First-principles data

DFT (r2SCAN) run on Nb2CuSi2 (No. 71), (110) slab finished: WF = 4.45 eV
DFT (r2SCAN) run on Rh2Ge3 (No. 194), (20-21) slab finished: WF = 4.62 eV